Computed values

Task: estimate the r2SCAN meta-GGA result for Fe₃MnSi₄ [#146].
Answer: log-log slope of magnetic moment versus volume 1.04 and incompressibility K 208 GPa

Task: estimate the r2SCAN meta-GGA result for NiPd₄Zn₃ [#123].
Answer: log-log slope of magnetic moment versus volume 2.79 and incompressibility K 165 GPa